With r2SCAN, we obtain for the (10-10) surface of Zr2N (P-3m1) (11.3 Å film) a mean density of states in a window of roughly ±0.2 eV centred on E_F of 0.959 states/eV per atom.
Calculations on a ZnRh5W4(110) slab (P4/mmm) (3.9 Å film) with PBEsol yield a mean density of states in a window of roughly ±0.2 eV centred on E_F of 0.884 states/eV per atom.
Calculations on a (10-11)-oriented film of GaIn2Sr4 (about 14 Å thick (on the ordered crystal's own axes), with La for the outermost Sr) with HSE06 yield a mean density of states in a window of roughly ±0.2 eV centred on E_F of 0.688 states/eV per atom.
With r2SCAN, we obtain for the (110) surface of Co2Pt2Cu (Imm2) (4.3 Å film) a mean density of states in a window of roughly ±0.2 eV centred on E_F of 0.717 states/eV per atom, a DOS spin polarization near E_F of -44.10 % and a largest local magnetic moment (spin contribution) of 2.219 μ_B.
With r2SCAN, we obtain for δ-Ni2Al3 (P-3m1) a mean density of states in a window of roughly ±0.2 eV centred on E_F of 0.236 states/eV per atom.
Calculations on ordered ScP0.5As0.5 (R-3m) with SCAN+rVV10 yield a mean density of states in a window of roughly ±0.2 eV centred on E_F of 0.112 states/eV per atom.
Calculations on Y3PSb2 (I4/mmm) with PBEsol yield a mean density of states in a window of roughly ±0.2 eV centred on E_F of 0.143 states/eV per atom.
With HISS, we obtain for a SnIn(001) slab (Pmmn) (13.4 Å film) a mean density of states in a window of roughly ±0.2 eV centred on E_F of 0.312 states/eV per atom.